GAM gives Hg2Al3GaSe4Te4 (C2, #5) a mean electron effective mass of 0.15 electron masses.
r²SCAN predicts that In3Ga3AsP5 (Pm) (remark: doubtful) has a mean electron effective mass of 0.13 electron masses.
LDA predicts that CsKPdH2 (I4mm, #107) has a mean electron effective mass of 0.33 electron masses.
r2SCAN+D3(BJ) gives a sheet of Mo2SSe2Te (Cm) (4 layers) a mean electron effective mass of 0.57 electron masses.